First-principles data

C13H10N4S5 [C2]
functional: rVV10
directionally averaged hole effective mass (harmonic mean): 3.708 m_e

C6H4ClNO [P2_1, monoclinic], at 1 GPa
functional: M06-HF
calculated E_gap: 9.12 eV